First-principles data

- amorphous InGaZnO4 cooled from the melt at 3 K/ps, O atom (neighbours Ga at 1.82 Å (which has 4 O), In at 2.14 Å (6 O), In at 2.22 Å (5 O), In at 2.62 Å (5 O); 2.41 Å from the defect) at an O vacancy holding one H (charge +1; as H on metal; the missing O was bonded to 2 In and 1 Ga; nearest metals Ga at 1.8 Å, In at 2.0 Å, In at 2.4 Å, Zn at 3.2 Å and Zn at 3.3 Å): HSE06 on r²SCAN geometries (remark: such values missed their lab check; a learned potential made the glass; the sign means little, as η is near 1) ¹⁷O quadrupole coupling C_Q (eQV_zz/h) -3.07 MHz, quadrupolar asymmetry parameter ηQ 0.99